First-principles data

[MACE-MPA-0 (machine-learned potential)] Sn3PtS7Te (R3m): energy of formation = -0.35 eV per atom
[GGA-PBEsol] BaMnGe (P4/nmm): lowest optical phonon at the zone centre (negative if imaginary) = 60.29 cm⁻¹
[AM05] KAuH2 (Immm): mean electron mass = 0.35 electron masses
[HSE06] Ti3Zn2Al (P4/mmm) (remark: without LO-TO splitting): top optical phonon = 310 cm⁻¹